Simulation summary

## magnesium silicon arsenide (MgSiAs₂) (C222), (110) face
r2SCAN results
surface energy σ: 0.79 J/m^2

## RhW (P4/mmm), (100) face
r2SCAN results
surface energy σ: 3.21 J/m^2

## CaO2 (I4/mmm), (001) surface
r2SCAN results
surface energy σ: 0.21 J/m^2

## Ag₆Ge₄P₁₂Si₃Sn₃ (R3), (011̄2) face
r2SCAN+rVV10 results
remark: may be polar
surface energy σ: 1.02 J/m^2

## NSn₂Sr₆ (Fm3̄m), (111) face
r2SCAN results
surface energy σ: 0.62 J/m^2

## BeNi₄Si (C2/m), (101) face, no spin
r2SCAN results
surface energy σ: 2.13 J/m^2

## Be₄MgSe₅ (P2₁), (001) face
r2SCAN+rVV10 results
surface energy σ: 0.58 J/m^2

## CuP₃Si₂ (Cmc2₁), (100) face
r2SCAN results
surface energy σ: 0.89 J/m^2

## Mg₃Sb₂Se₆ (C2/m), (021) face
r2SCAN results
remark: perhaps lowered by a distortion
surface energy σ: 0.26 J/m^2

## K₄MgS₃ (C2/m), (201̄) face
r2SCAN results
surface energy σ: 0.22 J/m^2

## As₃CNb₄ (P6₃/mmc), (101̄0) face
r2SCAN results
surface energy σ: 2.13 J/m^2

## AuSn₂ (P3̄m1), (011̄2) face
r2SCAN+rVV10 results
surface energy σ: 0.79 J/m^2

## Tl5SrTiVS8 (P21), (101) surface, another cut
r2SCAN+rVV10 results
remark: perhaps lowered by a distortion
surface energy σ: 0.30 J/m^2

## MoSi₃Tc₄ (C2/m), (211̄) face
r2SCAN results
surface energy σ: 2.39 J/m^2

## half-Heusler hafnium nickel tin, (100) face, no spin
r2SCAN results
surface energy σ: 2.08 J/m^2

## FeAl3 (P42/mnm), (111) surface, no spin
r2SCAN results
surface energy σ: 1.86 J/m^2

## C₁₂GeSi₁₁ (P4̄m2), (100) face
r2SCAN results
surface energy σ: 3.25 J/m^2

## LiCuIn2Te4 (I-4), (102) surface
r2SCAN results
surface energy σ: 0.37 J/m^2

## CrB-type scandium monosilicide, (010) face
r2SCAN results
surface energy σ: 1.21 J/m^2

## GaGeSe (P-3m1), (0001) surface
r2SCAN+D4 results
surface energy σ: 0.12 J/m^2

## NaO₆SbTi₂ (R3), (011̄2) face
r2SCAN results
surface energy σ: 0.61 J/m^2

## V3PN (Cmcm), (130) surface
PBEsol results
surface energy σ: 1.43 J/m^2

## BrFOTi (Cmcm), (010) face
r2SCAN+rVV10 results
surface energy σ: 0.11 J/m^2

## wurtsalt N₂ZnZr, (011̄1) face
r2SCAN results
surface energy σ: 1.41 J/m^2

## BiInSe2 (P4/mmm), (211) surface
r2SCAN+rVV10 results
surface energy σ: 0.30 J/m^2

## Br₆Cd₂CsRb (R32), (011̄2) face
r2SCAN+rVV10 results
surface energy σ: 0.25 J/m^2

## MoO₉Te₃ (P31c), (101̄2) face
PBEsol results
surface energy σ: 0.50 J/m^2

## BrIMg₂N₂Zn₂ (Pbca), (010) face
r2SCAN+rVV10 results
surface energy σ: 0.73 J/m^2

## La₂MgS₂Si₂ (R3̄m), (0001) face
PBEsol results
surface energy σ: 0.86 J/m^2

## SrCuB3As (I4/mmm), (114) surface
r2SCAN results
surface energy σ: 1.13 J/m^2

## Ca₃GeSe₄ (R3̄m), (011̄5) face
r2SCAN+rVV10 results
surface energy σ: 0.52 J/m^2

## S₃SbY (Pnma), (013) face
r2SCAN results
surface energy σ: 0.36 J/m^2